Simulation summary

Task: estimate the WC result for hexagonal indium(III) nitride ((10-10) in-plane biaxial strain of -2.25%).
Answer: lowest zone-centre optic mode frequency (negative when imaginary) 80.73 cm^-1

Task: estimate the RPBE result for manganese antimonide (MnSb) (P6_3/mmc).
Answer: average DOS within approximately ±0.2 eV of the Fermi level 0.546 states/eV per atom, DOS spin polarization near E_F -4.65 % and maximum site-projected spin moment 3.561 μ_B
When it is measured, the ordered moment is 3.3 μB (powder, for Mn, 293 K, form factor extrapolated to H = 0, neutron diffraction).